In2AlN3 (010) surface in Imm2, 15.2 Å thick film by DFT (PBEsol) -> calculated lowest direct band-gap energy E_dir 0.669 eV
SnGeSe2 in P21/m, sheet, 2 layers by rev-vdW-DF2 -> electron affinity χ 4.2 eV
AlInGa2Sb4 in P-42m by DFT-LDA -> calculated E_g 0.0 eV
BiSbSTe2 in R3m, sheet, 1 layer by PBEsol+D3(BJ) -> calculated E_g 0.9 eV
Heusler TiRu2Al in Fm-3m, (110) surface, 12.8 Å film by DFT (PBEsol) -> work function φ 4.7 eV
Ni2Cu3 in Immm, (001) surface, 6.3 Å film by DFT (PBEsol) (remark: doubtful) -> net spin moment 0.2 μB per atom
GaTe in R3m, sheet, 1 layer by PBE+D3(BJ) -> cleaving energy 0.3 J/m²
NiFe in P-6m2, (11-20) surface, 6.2 Å film by DFT (PBE) -> net spin moment 1.8 μB per atom
Sn3Ge5Si4C4 in Cm by LAK -> electronic density of states near the Fermi level (within about 0.4 eV) 0.260 states/eV per atom
3C-SiC by WC -> Debye characteristic temperature from elastic data 1153 K; vs observed: Debye temperature 1200 K (3C, 300 K)
WSeTe, free-standing 2D crystal by HSE06@PBE (remark: doubtful) -> electron affinity χ 3.4 eV
ScAl5N6 in R3, V_Al (q = 0) (site 2 of 3), 24-atom host supercell, chemical potentials taken from the elemental phases by DFT-LDA (remark: doubtful: it includes the strain energy of another functional's geometry) -> formation enthalpy 9.6 eV